With DFT (r2SCAN), we obtain for vacancy-mediated migration of Mg in NbB2 (niobium boride) (space group P6/mmm) (on Nb's site, paired with a vacancy of Nb) a net atomic charge of Mg from Bader analysis, lowest-energy state of 1.69 e, a m_Mg, lowest-energy state of 0 μ_B, a ground-state relaxation volume of -5.1 Å^3, a shortest Mg-B distance in the lowest-energy state of 2.43 Å and a shortest Mg-Nb distance in the lowest-energy state of 3.10 Å.

With DFT (r2SCAN), we obtain for an added Mg atom in Ni3Si (nickel silicide) (space group Pm-3m) (having taken the site of one Ni, which it pushed off) a net Bader charge of magnesium of 1.61 e, an atomic magnetic moment of magnesium of 0.01 μ_B, an Ω_rel of 24.4 Å^3, a closest Mg-Ni contact of 2.51 Å and a closest Mg-Si contact of 2.65 Å.

With DFT (r2SCAN), we obtain for an added Mg atom in TiTaN2 (titanium tantalum nitride) (space group I4_1/amd) (an ordered alloy, having taken the site of one Ti, which it pushed off) a net Bader charge of magnesium of 1.73 e, an atomic magnetic moment of magnesium of 0 μ_B, an Ω_rel of 22.3 Å^3 and a closest Mg-N contact of 2.13 Å.

Calculations on an extra Mg atom in amorphous CaMgSi2O6 (charge +2, mean over cells) with DFT (r2SCAN) (remark: a learned potential made the glass) yield a Bader charge on the magnesium (Mg) atom at the migration transition state of 1.76 e, a total magnetic moment at the transition state of migration of 0.0 μ_B, a nearest-neighbor distance of Mg at the transition state of migration of 1.85 Å and a network deformation energy of the glass in the activated state of the diffusion hop of 4.62 eV.

With DFT (r2SCAN), we obtain for Mg at an interstitial site (Mg(i)) in Ta4N3 (tantalum nitride) (space group I4/mmm) (vacancy-ordered rock-salt structure) a net Bader charge of magnesium of 1.50 e, an atomic magnetic moment of magnesium of 0 μ_B, an Ω_rel of 15.4 Å^3, a closest Mg-N contact of 2.23 Å and a closest Mg-Ta contact of 2.31 Å.

Calculations on a Mg–Nb defect pair (Mg(Hf)–Nb(Hf)) in monoclinic HfO2 (space group P2_1/c) (charge -1, atom: Mg with 7 O at 2.05 to 2.44 Å, part of the defect) with DFT (r2SCAN) yield a ground-state partial charge on magnesium from Bader analysis of 1.71 e.